{"compound": "CuGeIrS4", "space_group": "Imma, orthorhombic", "method": "r²SCAN", "r2SCAN band gap without spin-orbit coupling [eV]": 0.76}
{"compound": "TiGeO4", "space_group": "Cmmm", "method": "r²SCAN", "r2SCAN band gap without spin-orbit coupling [eV]": 1.71}
{"compound": "BaLuCuSe2S", "space_group": "Cmcm, orthorhombic", "method": "r²SCAN", "r2SCAN band gap without spin-orbit coupling [eV]": 1.21}
{"compound": "C7H13N3", "space_group": "P-1, triclinic", "method": "r²SCAN", "r2SCAN band gap without spin-orbit coupling [eV]": 4.24}
{"compound": "SrZn(CO3)2", "space_group": "R-3, rhombohedral", "method": "r²SCAN", "r2SCAN band gap without spin-orbit coupling [eV]": 4.72}
{"compound": "Cs2NaZrOF5", "space_group": "I4mm, tetragonal", "method": "r²SCAN", "r2SCAN band gap without spin-orbit coupling [eV]": 5.50}
{"compound": "TlAlPo2", "space_group": "I4/mcm", "method": "r²SCAN", "r2SCAN band gap without spin-orbit coupling [eV]": 0.53}
{"compound": "Li3Sc(BO3)2", "space_group": "P21/c", "method": "r²SCAN", "r2SCAN band gap without spin-orbit coupling [eV]": 5.28}